Formula, Case, Theory, Remark, Harmonic wavenumber [cm-1]
low-cristobalite SiO2(101) (single-silanol coverage: 4.9 nm⁻²), "band of the bend of OH bonded to Si (mixed with the Si-O stretch of OH bonded to Si; motion of the slab's own bonds; the higher in wavenumber of 2 such; one mode per cell) at the reacting site after the step Mo(CO)6 → Mo(CO)5* + CO, supercell cross-section 1.6 nm²", r2SCAN+rVV10, such values missed their lab check in r2SCAN+rVV10; the product may have lower forms, 975
Si(100)-2×1 saturated with one OH and one H per dimer (OH groups aligned on one side of the row), "band of the Mo-O stretch of O bonded to Mo and Si (mixed with the Si-O stretch of O bonded to Mo and Si; one mode per cell) at the reacting site after the step O-H* + MoO2Cl2 → O-MoO2Cl* + HCl, supercell cross-section 1.2 nm²", GGA-PBEsol, the product may have lower forms, 538